First-principles data

isomerization of the cyclic adsorbate cyclo[C(C)CCC(C)CHCH]* to ring-opened CCCHCHC(C)CC* on Ru(101̄5) by harmonic transition-state theory on RPBE//rev-vdW-DF2 => log10 of the forward rate constant in s⁻¹ (200 °C) 2.7, log10 of the forward rate constant in s⁻¹ (300 °C) 4.7, log10 of the forward rate constant in s⁻¹ (400 °C) 6.0, log10 of the backward rate constant in s⁻¹ (300 °C) -1.3
reaction Mo((CH3)3CN)2(N(CH3)2)2* → Mo((CH3)3CN)2(CH3NCH2)(N(CH3)2)* + H* on Mo(110) precovered with 1.1 (CH3)3CN per nm², supercell area of 1.75 nm² by harmonic transition-state theory on r2SCAN+rVV10//rev-vdW-DF2 (remark: the same calculation in rev-vdW-DF2 missed its lab check on clean surfaces' barriers; an adsorbed state may be short-lived; may be too fast, as any rise to the separated fragments isn't counted) => log10 of the forward rate constant in s⁻¹ (200 °C) 9.8, log10 of the forward rate constant in s⁻¹ (300 °C) 10.4, log10 of the forward rate constant in s⁻¹ (400 °C) 10.8